Calculated properties

Task: estimate the r2SCAN+rVV10 with HSE06 band edges result for pyrochlore Ca2Nb2O7 (110) covered by tetragonal InGaAs2 (100) [zincblende (110)].
Answer: band offset VBM(InGaAs2) − VBM(Ca2Nb2O7) 2.36 eV and band offset CBM(InGaAs2) − CBM(Ca2Nb2O7) 0.00 eV